First-principles data

We ran r2SCAN molecular dynamics on the recoil ejection of HfCl from the surface of chlorinated m-HfO2(-111) with 2.3 singly coordinated and 6.9 bridging Cl per nm² (HfCl (bridging ligands included) kicked normal to and out of the surface, 4 Hf-O, 2 Hf-Cl and 2 Cl-Hf bonds to the surface, Hf lying 2.16 Å below the top atom, 1.31 nm² lateral cell, 0 K) (remark: not checked against measurements; may be off, as the trajectory didn't conserve energy well; it passes close to another atom; the threshold for a recoil of one of its atoms alone could be quite different) and found that its threshold kick energy for the Hf to escape as HfCl2O is 21.7 eV.

When the recoil ejection of Al from the surface of (110) surface of aluminum, initially bare, with 1.1 oxygen atoms added per square nanometer (Al launched straight out along the surface normal, 6×Al-Al + 1×Al-O bonds, 0.43 Å under the highest atom, A = 0.90 nm², T = 0 K) is calculated with r2SCAN molecular dynamics (remark: this method missed its lab check on differences between elements' cohesive energies), the threshold energy for recoil ejection is 5.37 eV and the threshold recoil energy divided by the unrelaxed removal energy is 1.16.

We ran r2SCAN molecular dynamics on the recoil ejection of F from the surface of H/Si(111) (initially one H atop each surface Si) with 3.5 × 10¹⁴ cm⁻² of added HF (primary knock-on atom F, 0.28 Å deeper than the outermost atom, 1 F–Si bond to the slab, directed along the normal toward vacuum, 1.15 nm² cell, 0 K) (remark: this method missed its lab check on differences between elements' cohesive energies; may be off, as the trajectory didn't conserve energy well) and found that its threshold kick energy for the F to escape as F3Si is 4.54 eV.

When the recoil ejection of Br from the surface of reconstructed OH-terminated amorphous InGaZnO4 surface after OH-to-Br exchange at 0.9 nm⁻² (momentum imparted along the outward normal to the topmost atom, Br, held to the surface by 1 Br-In bond, 1.16 nm² surface cell at 0 K) is calculated with r2SCAN molecular dynamics (remark: not checked against measurements; it probably comes clear as an ion, and the cost of making it neutral is counted; a learned potential made the glass), the threshold energy for recoil ejection is 4.33 eV and the threshold recoil energy divided by the unrelaxed removal energy is 1.12.

When the recoil ejection of GaF from the surface of rearranged form of fluorinated β-Ga2O3(010), with terminal F and bridging F (GaF (bridging ligands included) kicked normal to and out of the surface, 2 Ga-O, 3 Ga-F and 1 F-Ga bonds to the surface, Ga lying 1.57 Å below the top atom, 1.37 nm² lateral cell, 0 K) is calculated with r2SCAN molecular dynamics (remark: not checked against measurements; it passes close to another atom; the threshold for a recoil of one of its atoms alone could be quite different), the threshold kick energy for the Ga to escape as GaF4 is 14.3 eV.

We ran r2SCAN molecular dynamics on the recoil ejection of Ti from the surface of adsorbate-free rutile TiO2(110) (primary knock-on atom Ti, 1.44 Å deeper than the outermost atom, 5 Ti–O bonds to the slab, directed along the normal toward vacuum, 1.15 nm² cell, 0 K) (remark: not checked against measurements; the free atom's calculated spin isn't the real one's) and found that its threshold energy for recoil ejection is 26.6 eV and its threshold recoil energy divided by the unrelaxed removal energy is 1.27.

We ran r2SCAN molecular dynamics on the recoil ejection of SiF2 from the surface of amorphous SiO2 with free surface OH in reconstructed form, with HF added at 5.5 per nm² (SiF2 launched as a whole along the outward normal, its Si having 2 bonds to surface O and lying 2.10 Å below the outermost atom, 1.45 nm² surface cell, T = 0 K) (remark: not checked against measurements; a learned potential made the glass; the threshold for a recoil of one of its atoms alone could be quite different) and found that its threshold kick energy for the Si to escape as SiF2O is 19.4 eV.

We ran r2SCAN molecular dynamics on the recoil ejection of TiF from the surface of TiN (100) (bare starting surface, added fluorine coverage 8.4 nm⁻²) (TiF launched as a whole along the outward normal, its Ti having 5 bonds to surface N and lying 1.77 Å below the outermost atom, 0.71 nm² surface cell, T = 0 K) (remark: not checked against measurements; a weaker kick sends it skimming sideways, and might free it in the end; the threshold for a recoil of one of its atoms alone could be quite different) and found that its threshold energy for recoil ejection is 10.5 eV and its threshold recoil energy divided by the unrelaxed removal energy is 1.27.

We ran r2SCAN molecular dynamics on the recoil ejection of Al(OH) from the surface of hydroxylated α-Al2O3(0001), with 5.1 terminal OH and 5.1 bridging OH per nm² (kick along the outward normal to the group Al(OH) as a whole, which has 3 Al-O bonds to the surface and whose Al lies 2.31 Å below the highest atom, 1.37 nm² cell at 0 K) (remark: not checked against measurements; the threshold for a recoil of one of its atoms alone could be quite different) and found that its threshold energy for recoil ejection is 14.6 eV and its threshold recoil energy divided by the unrelaxed removal energy is 1.32.

When the recoil ejection of Si from the surface of β-Si3N4 (10-10) slab, initially bare and then modified by exchanging 2 N for 3 O (0.8 per nm²) (outward normal kick, Si site with 3 Si-N and 1 Si-O bonds to the surface, 2.20 Å down from the uppermost atom, 1.32 nm² surface cell at 0 K) is calculated with r2SCAN molecular dynamics (remark: not checked against measurements), the threshold energy for recoil ejection is 21.7 eV and the threshold recoil energy divided by the unrelaxed removal energy is 1.29.

We ran r2SCAN molecular dynamics on the recoil ejection of O from the surface of fluorinated bixbyite Y2O3(111), with 9.3 F per nm² (primary knock-on atom O, 0.35 Å deeper than the outermost atom, 3 O–Y bonds to the slab, directed along the normal toward vacuum, 1.94 nm² cell, 0 K) (remark: not checked against measurements) and found that its threshold energy for recoil ejection is 10.6 eV and its threshold recoil energy divided by the unrelaxed removal energy is 1.07.

We ran r2SCAN molecular dynamics on the recoil ejection of Pt from the surface of Pt(111) without adsorbates (Pt in the outermost position with 9 Pt–Pt bonds to the surface, given a kick 25° off the outward normal in a randomly chosen open azimuth, supercell area 0.80 nm², 0 K) (remark: this method missed its lab check on differences between elements' cohesive energies; r2SCAN probably overstates the slab's magnetism; a weaker kick sends it skimming sideways, and might free it in the end) and found that its threshold energy for recoil ejection is 10.1 eV and its threshold recoil energy divided by the unrelaxed removal energy is 1.43.